DFT results

When Hf(CN2)2 (space group Pbcn, no. 60) (start: r²SCAN) is calculated with GW (G0W0@r2SCAN), the calculated bandgap is 4.9 eV.
We ran r2SCAN meta-GGA on Ga2GeAs2 (space group R3m, no. 160) and found that its calculated bandgap is 0.8 eV.
When Zn2InPS2 (space group P3m1, no. 156) is calculated with HSE06 hybrid DFT, the calculated bandgap is 1.7 eV.
We ran HSE06 hybrid DFT on Tl2Sr2O5 (space group Cmc21, no. 36) and found that its calculated bandgap is 2.2 eV.
When InGaSe3 (space group Cc, no. 9) is calculated with DD-r2SCANH with spin-orbit coupling, the calculated bandgap is 2.0 eV.
When HfC (space group P63/mmc, no. 194) is calculated with r2SCAN meta-GGA, the calculated bandgap is 0.0 eV.
We ran HSE06 hybrid DFT on Ir4ZnGa2Ge3 (space group P21212, no. 18) and found that its calculated bandgap is 0.0 eV.
We ran r2SCAN meta-GGA on Fe5O8 (space group P4332, no. 212) and found that its calculated bandgap is 0.0 eV.
We ran DD-r2SCANH with spin-orbit coupling on CsTiMoO4(AsO4) (space group P3, no. 143) and found that its calculated bandgap is 6.0 eV.
When ordered Na0.5Li0.5Si (space group C2/c, no. 15) is calculated with HSE06 hybrid DFT, the calculated bandgap is 0.9 eV.
Experiment gives Ga2Se3 (Cc) a band gap of 1.98 eV (β, 300 K, electrical). We ran HSE06 hybrid DFT on β-Ga2Se3 (space group Cc) and found that its calculated bandgap is 2.1 eV.
When Y2GeO5 (space group C2/c) is calculated with HSE06 hybrid DFT, the calculated bandgap is 5.9 eV.
We ran DD-r2SCANH with spin-orbit coupling on Ga3Mo4Se10S (space group P321) and found that its calculated bandgap is 1.6 eV.
We ran HSE06 hybrid DFT on ordered Hg0.5Cd0.5P2 (space group Pc, no. 7) and found that its calculated bandgap is 2.0 eV.
We ran HSE06 hybrid DFT on GdAlNb2O6 (space group Ima2) and found that its calculated bandgap is 2.2 eV.
When BiTh2Te3 (space group P-4m2, no. 115) is calculated with r2SCAN+rVV10, the calculated bandgap is 0.0 eV.
We ran r2SCAN meta-GGA on CuBeAlO3 (space group P3m1, no. 156) and found that its calculated bandgap is 2.6 eV.
We ran HSE06 hybrid DFT on RbK3PbGe3 (space group P-43n) and found that its calculated bandgap is 1.4 eV.
When CsGaP2 (space group P212121, no. 19) is calculated with HSE06 hybrid DFT, the calculated bandgap is 2.5 eV.
We ran r2SCAN meta-GGA on OsIr2Al2Ge5 (space group I4/mmm, no. 139) and found that its calculated bandgap is 0.0 eV.
When Ca2Sn3O8 (space group C2/m, no. 12) is calculated with r2SCAN meta-GGA, the calculated bandgap is 3.1 eV.
When PbSc2Te4 (space group Pnma, no. 62) is calculated with HSE06 hybrid DFT, the calculated bandgap is 1.2 eV.
When ZnAl2Te4 (space group I-42m, no. 121) is calculated with HSE06 hybrid DFT, the calculated bandgap is 2.3 eV.
When Mg3TeSe2 (space group Cc, no. 9) is calculated with DD-RSH-CAM with spin-orbit coupling, the calculated bandgap is 3.9 eV.